Within PBEsol ΔSCF on r2SCAN+rVV10 geometries, a Pt atom (in C8H13Pt; bonded to 7 C, and to 3 Cu of the surface) of the adsorbed product of the step Pt(MeCp)Me3 → Pt(MeCp)Me2* + Me* on clean (111) surface of copper (adsorbed at a surface density of 1.14 × 10¹⁴ per cm²) (remark: not checked against measurements; the product may have lower forms; less sure for a transition metal in a compound) is found to have a core-level Pt 4f7/2 binding-energy shift (relative to Pt bonded to 8 C in gaseous Pt(MeCp)Me3, after adding the adsorbate-free surface's work function) of -1.38 eV.

Within PBEsol ΔSCF on r2SCAN+rVV10 geometries, a Pt atom (in C9H15Pt; bonded to 8 C) of the adsorbed product of the step Pt(MeCp)Me3 → C9H15Pt* + H* (Pt(MeCp)Me3 dissociates at a C-H bond of the ring's methyl) on (111) surface of platinum with 25% of its fcc hollows occupied by oxygen in a 2×2 superstructure (adsorbed at a surface density of 0.94 × 10¹⁴ per cm²) (remark: not checked against measurements; the program warned about the relaxation's electronic state; the product may have lower forms; less sure for a transition metal in a compound) is found to have a core-level Pt 4f7/2 binding-energy shift (relative to Pt bonded to 8 C in gaseous Pt(MeCp)Me3, after adding the adsorbate-free surface's work function) of -0.11 eV.